DFT results

| Crystal | System | Method | Remark | Initial-state gallium 1s core-electron binding energy minus its mean value in the film without defects [eV] | Initial-state Ga 1s core-level binding energy shift relative to the same atom in the defect-free structure [eV] |
|---|---|---|---|---|---|
| InGaZnO₄ with an amorphous structure | Ga atom (bonded to 4 O; 3.70 Å from the defect) at interstitial H (charge +1; as a hydroxyl; nearest metals In at 2.4 Å, In at 2.6 Å, Ga at 2.9 Å, In at 3.0 Å and Ga at 3.1 Å) | r2SCAN meta-GGA | not checked against measurements; a learned potential made the glass; without the cell's charged background, about 0.2 eV higher per unit of positive charge; with the core hole its sign may differ | 0.14 | 0.07 |
| amorphous In-Ga oxide (In:Ga = 1:2) | Ga atom (bonded to 6 O; 3.91 Å from the defect) at an O vacancy holding one H (charge -1; as H on metal; the missing O was bonded to 1 In and 3 Ga; nearest metals In at 2.0 Å, Ga at 2.1 Å, Ga at 2.2 Å, Ga at 2.4 Å and Ga at 3.2 Å) | r2SCAN meta-GGA | not checked against measurements; a learned potential made the glass; metals trap two of the electrons, and in HSE06 such forms are almost never as stable as charge +1; without the cell's charged background, about 0.2 eV higher per unit of positive charge; with the core hole its sign may differ | -0.30 | 0.08 |
| Ga₂O₃ with an amorphous structure | Ga atom (bonded to 5 O; to 4 O without the defect; 3.62 Å from the defect) at an O vacancy holding one H (charge -1; as H on metal; the missing O was bonded to 3 Ga; nearest metals Ga at 1.5 Å, Ga at 1.7 Å, Ga at 2.2 Å, Ga at 2.9 Å and Ga at 3.4 Å) | r2SCAN meta-GGA | not checked against measurements; a learned potential made the glass; metals trap two of the electrons, and in HSE06 such forms are almost never as stable as charge +1; includes a lasting rearrangement of the glass; without the cell's charged background, about 0.2 eV higher per unit of positive charge; with the core hole its sign may differ | -0.15 | -0.09 |
| a-InGaO (In:Ga = 1:5) | Ga atom (bonded to 4 O; to 5 O without the defect; 3.39 Å from the defect) at an O vacancy (charge +2; the missing O was bonded to 2 In and 2 Ga; nearest metals Ga at 2.0 Å, In at 2.4 Å, In at 3.0 Å, Ga at 3.1 Å and In at 3.3 Å) | r2SCAN meta-GGA | not checked against measurements; a learned potential made the glass; includes a lasting rearrangement of the glass; without the cell's charged background, about 0.2 eV higher per unit of positive charge; with the core hole its sign may differ | -0.07 | -0.04 |
| amorphous 2:1:1 indium-gallium-zinc oxide | Ga atom (bonded to 4 O; 3.74 Å from the defect) at an O vacancy (charge 0; the missing O was bonded to 1 Ga and 2 Zn; nearest metals Ga at 1.6 Å, Zn at 1.6 Å, Zn at 2.8 Å, Zn at 3.0 Å and Zn at 3.3 Å) | r2SCAN meta-GGA | not checked against measurements; a learned potential made the glass; with the core hole its sign may differ | -0.24 | 0.00 |
| amorphous 1:1:2 indium-gallium-zinc oxide | Ga atom (bonded to 4 O; 3.95 Å from the defect) at an O vacancy (charge +2; the missing O was bonded to 2 Ga and 1 Zn; nearest metals Zn at 1.9 Å, Ga at 2.2 Å, Zn at 2.5 Å, Zn at 2.6 Å and Ga at 2.9 Å) | r2SCAN meta-GGA | not checked against measurements; a learned potential made the glass; includes a lasting rearrangement of the glass; without the cell's charged background, about 0.2 eV higher per unit of positive charge; with the core hole its sign may differ | 0.02 | 0.20 |
| amorphous 1:3:2 indium-gallium-zinc oxide | Ga atom (neighbours O at 1.82, 1.82 and 1.83 Å; H at 1.69 Å; nearest metal Zn at 2.97 Å; 1.69 Å from the defect) at an O vacancy holding one H (charge +1; as H on metal; the missing O was bonded to 2 In, 1 Ga and 1 Zn; nearest metals Ga at 1.7 Å, In at 2.1 Å, In at 2.6 Å, Zn at 2.6 Å and Ga at 3.7 Å) | r2SCAN meta-GGA | not checked against measurements; a learned potential made the glass; without the cell's charged background, about 0.2 eV higher per unit of positive charge; with the core hole its sign may differ | 0.18 | 0.58 |
| amorphous In-Ga-Zn oxide (In:Ga:Zn = 1:1:4) | Ga atom (bonded to 4 O; 3.89 Å from the defect) at interstitial H (charge -1; as a hydroxyl; nearest metals Zn at 2.2 Å, Zn at 2.3 Å, In at 2.5 Å, Zn at 2.7 Å and Zn at 2.9 Å) | r2SCAN meta-GGA | not checked against measurements; a learned potential made the glass; metals trap two of the electrons, and in HSE06 such forms are almost never as stable as charge +1; includes a lasting rearrangement of the glass; without the cell's charged background, about 0.2 eV higher per unit of positive charge; with the core hole its sign may differ | 0.11 | -0.02 |
| a-GaZnO (Ga:Zn = 2:1) | Ga atom (bonded to 4 O; 3.14 Å from the defect) at an O vacancy holding two H (charge +2; as one H on metal and a hydroxyl; the missing O was bonded to 3 Ga; nearest metals Ga at 1.6 Å, Ga at 2.0 Å, Ga at 2.7 Å, Ga at 3.4 Å and Ga at 3.4 Å) | r2SCAN meta-GGA | not checked against measurements; a learned potential made the glass; includes a lasting rearrangement of the glass; without the cell's charged background, about 0.2 eV higher per unit of positive charge; with the core hole its sign may differ | 0.12 | 0.16 |
| amorphous 3:1:1 indium-gallium-zinc oxide | Ga atom (bonded to 4 O; to 5 O without the defect; 3.98 Å from the defect) at an O vacancy (charge 0; the missing O was bonded to 2 In and 1 Zn; nearest metals In at 2.0 Å, Zn at 2.1 Å, In at 2.6 Å, In at 2.7 Å and Ga at 3.4 Å) | r2SCAN meta-GGA | not checked against measurements; a learned potential made the glass; it may ionize in a larger cell; with the core hole its sign may differ | 0.23 | 0.11 |
| amorphous In-Ga-Zn oxide (In:Ga:Zn = 1:4:1) | Ga atom (bonded to 4 O; 3.23 Å from the defect) at interstitial H (charge -1; as H on metal; nearest metals Ga at 1.6 Å, Ga at 2.2 Å, Ga at 3.2 Å, Ga at 3.3 Å and In at 3.4 Å) | r2SCAN meta-GGA | not checked against measurements; a learned potential made the glass; usually not the lowest form at this charge; includes a lasting rearrangement of the glass; without the cell's charged background, about 0.2 eV higher per unit of positive charge; with the core hole its sign may differ | 0.47 | 0.27 |
| a-InGaO (In:Ga = 3:1) | Ga atom (bonded to 4 O; 2.89 Å from the defect) at an O vacancy holding two H (charge 0; as two H on metals; the missing O was bonded to 1 In and 2 Ga; nearest metals Ga at 1.8 Å, In at 2.2 Å, Ga at 2.5 Å, Ga at 2.9 Å and Ga at 3.5 Å) | r2SCAN meta-GGA | not checked against measurements; a learned potential made the glass; with the core hole its sign may differ | -0.45 | -0.23 |
| amorphous 2:1:2 indium-gallium-zinc oxide | Ga atom (bonded to 4 O; 3.70 Å from the defect) at interstitial H (charge -1; as H on metal; nearest metals Ga at 1.7 Å, In at 1.9 Å, In at 3.0 Å, Ga at 3.0 Å and In at 3.2 Å) | r2SCAN meta-GGA | not checked against measurements; a learned potential made the glass; usually not the lowest form at this charge; without the cell's charged background, about 0.2 eV higher per unit of positive charge; with the core hole its sign may differ | -0.29 | 0.01 |